Computed values

Task: estimate the optB88-vdW//rev-vdW-DF2 result for the elementary step CH3CH2I* → CH2CH2I* + H* on Rh(111) precovered with 1.9 cyclopentadienyl groups per nm² (1.57 nm² surface supercell) (remark: the same calculation in rev-vdW-DF2 missed its lab check on clean surfaces' barriers; only an estimate, as no saddle converged; the clean surface's cell may differ in width; further bonds break past the saddle).
Answer: transition-state destabilization relative to the clean surface, both energies referenced to the gas (positive = less stable) 0.85 eV

Task: estimate the r2SCAN+rVV10//rev-vdW-DF2 result for the reaction Al(CH3)3* → Al(CH3)2* + CH3* on Al-terminated θ-CuAl2(001) precovered with 2.2 Me-amd per nm² (1.83 nm² cell, Me-amd: N,N'-dimethylacetamidinate) (remark: the same calculation in rev-vdW-DF2 missed its lab check on clean surfaces' barriers; the layer has a lower arrangement that the search missed; the clean surface's cell may differ in width).
Answer: transition-state destabilization relative to the clean surface, both energies referenced to the gas (positive = less stable) 0.22 eV

Q: What does r2SCAN+rVV10//rev-vdW-DF2 give for the dissociation of adsorbed Si2Cl6 into adsorbed SiCl2SiCl3 and Cl on I-covered, Si-terminated tetragonal MoSi2(112) (4.8 I nm⁻²) (1.24 nm² surface supercell) (remark: the same calculation in rev-vdW-DF2 missed its lab check on clean surfaces' barriers; the barrier may be too high, as the path starts above the reactants' lowest state; the surface itself rearranges; the layer rearranges into a higher form than its reference, and a lower one may exist; the clean surface's value is doubtful; it binds differently on the clean surface)?
A: The transition-state destabilization relative to the clean surface, both energies referenced to the gas (positive = less stable) is 1.65 eV.

Task: estimate the RPBE//rev-vdW-DF2 result for the dissociation of adsorbed CH3OH into adsorbed CH2OH and H on the Ir(211) surface precovered with 1.6 MeCp ligands per nm² (1.82 nm² surface supercell) (remark: the clean surface's cell may differ in width).
Answer: transition-state destabilization relative to the clean surface, both energies referenced to the gas (positive = less stable) 0.28 eV

Q: What does r2SCAN+rVV10//rev-vdW-DF2 give for the reaction Ti(N(CH3)2)2Cl2* → Ti(N(CH3)2)Cl2* + N(CH3)2* on Si-terminated C54-TiSi2(111) precovered with 7.3 CH3 per nm² (1.36 nm² cell) (remark: the same calculation in rev-vdW-DF2 missed its lab check on clean surfaces' barriers; the layer has a lower arrangement that the search missed; the surface itself rearranges; counts from the reactant's rearranged layer; the top may be too high, as its layer is in a higher form than the reactant's; may include a further rebuilding of the surface; a lower path, on which other bonds change too, may exist; it binds differently on the clean surface)?
A: The transition-state destabilization relative to the clean surface, both energies referenced to the gas (positive = less stable) is 4.40 eV.

Q: What does rev-vdW-DF2 give for H2O(ads) → OH(ads) + H(ads) on Ru(0001) with 1.3 nm⁻² of preadsorbed hexafluoroacetylacetonate (1.59 nm² cell, hfac: hexafluoroacetylacetonate) (remark: this method missed its lab check on clean surfaces' barriers; the barrier may be too high, as the path starts above the reactants' lowest state; the clean surface's cell may differ in width)?
A: The transition-state destabilization relative to the clean surface, both energies referenced to the gas (positive = less stable) is -0.03 eV.

Task: estimate the RPBE//rev-vdW-DF2 result for the reaction HCO* → CH* + O* on Si-terminated Mo3Si(110) precovered with 11.1 C per nm² (1.35 nm² cell) (remark: the layer has a lower arrangement that the search missed; the surface itself rearranges; counts from the reactant's rearranged layer; may include a further rebuilding of the surface).
Answer: transition-state destabilization relative to the clean surface, both energies referenced to the gas (positive = less stable) -0.18 eV

Q: What does optB88-vdW//rev-vdW-DF2 give for the reaction Ni(tmeda)Cl2* → Ni(CH3N(CH2)CH2CH2N(CH3)CH3)Cl2* + H* on Ni/Si-terminated NiSi(111) precovered with 2.6 N(CH3)2 per nm² (1.54 nm² cell, tmeda: tetramethylethylenediamine) (remark: the same calculation in rev-vdW-DF2 missed its lab check on clean surfaces' barriers; the barrier may be too low, as DFT didn't follow the whole path; it binds differently on the clean surface)?
A: The transition-state destabilization relative to the clean surface, both energies referenced to the gas (positive = less stable) is 0.79 eV.

Q: What does optB88-vdW//rev-vdW-DF2 give for SiH(CH3)3* → Si(CH3)3* + H* on Mo(110) precovered with 5.3 I/nm² (1.12 nm² surface supercell) (remark: the same calculation in rev-vdW-DF2 missed its lab check on clean surfaces' barriers; the clean surface's value is doubtful; it binds differently on the clean surface)?
A: The transition-state destabilization relative to the clean surface, both energies referenced to the gas (positive = less stable) is 0.58 eV.

Task: estimate the r2SCAN+rVV10//rev-vdW-DF2 result for the reaction AlCl3* → AlCl2* + Cl* on Al-terminated RuAl(100) precovered with 1.9 chd per nm² (1.61 nm² cell, chd: 1,3-cyclohexadiene) (remark: the same calculation in rev-vdW-DF2 missed its lab check on clean surfaces' barriers; the saddle has no imaginary mode on a rigid slab; the clean surface's cell may differ in width; the clean surface's value is doubtful).
Answer: transition-state destabilization relative to the clean surface, both energies referenced to the gas (positive = less stable) -0.12 eV

Task: estimate the RPBE//rev-vdW-DF2 result for the reaction Co(EtCp)2* → Co(cyclo[C(CHCH3)CHCHCHCH])(EtCp)* + H* on Si-terminated CoSi2(111) precovered with 8.1 H per nm² (1.49 nm² surface supercell) (remark: the layer has a lower arrangement that the search missed; it binds differently on the clean surface).
Answer: transition-state destabilization relative to the clean surface, both energies referenced to the gas (positive = less stable) 0.31 eV

Q: What does rev-vdW-DF2 give for SiH3Cl* → SiH2Cl* + H* on Br-precovered, Si-terminated NbSi2(10-12) (6.5 Br/nm²) (1.53 nm² surface supercell) (remark: this method missed its lab check on clean surfaces' barriers; the surface itself rearranges; the layer rearranges into a higher form than its reference, and a lower one may exist; getting through the layer probably has a higher barrier; it binds differently on the clean surface)?
A: The transition-state destabilization relative to the clean surface, both energies referenced to the gas (positive = less stable) is 1.40 eV.

Task: estimate the optB88-vdW//rev-vdW-DF2 result for SiH2I2* → SiH2I* + I* on Co/Si-terminated CoSi(100) with 0.6 iPr-dad per nm² (1.56 nm² cell, iPr-dad: 1,4-diisopropyl-1,4-diazabutadiene) (remark: the same calculation in rev-vdW-DF2 missed its lab check on clean surfaces' barriers; the clean surface's value is doubtful; the clean surface's cell may differ in width).
Answer: transition-state destabilization relative to the clean surface, both energies referenced to the gas (positive = less stable) -0.11 eV

Task: estimate the rev-vdW-DF2 result for the reaction WOF* → WF* + O* on Si-terminated tetragonal WSi2(112) precovered with 9.6 F per nm² (1.24 nm² cell) (remark: this method missed its lab check on clean surfaces' barriers; the barrier may be too high, as the path starts above the reactants' lowest state; the surface itself rearranges; may include a further rebuilding of the surface).
Answer: transition-state destabilization relative to the clean surface, both energies referenced to the gas (positive = less stable) 0.90 eV

Q: What does optB88-vdW//rev-vdW-DF2 give for the reaction Al(CH3)2Cl* → Al(CH3)Cl* + CH3* on Al/Ir-terminated IrAl(110) precovered with 7.8 CH3 per nm² (1.02 nm² cell) (remark: the same calculation in rev-vdW-DF2 missed its lab check on clean surfaces' barriers; the barrier may be too high, as the path starts above the reactants' lowest state; a structure isn't fully relaxed; it binds differently on the clean surface; the clean surface's value is doubtful)?
A: The transition-state destabilization relative to the clean surface, both energies referenced to the gas (positive = less stable) is 3.66 eV.

Q: What does RPBE//rev-vdW-DF2 give for the SiH3Cl* → SiH3* + Cl* step on Si-terminated NiSi2(111) at a PF3 precoverage of 1.7 nm⁻² (1.15 nm² surface supercell) (remark: only an estimate, as no saddle converged)?
A: The transition-state destabilization relative to the clean surface, both energies referenced to the gas (positive = less stable) is -0.07 eV.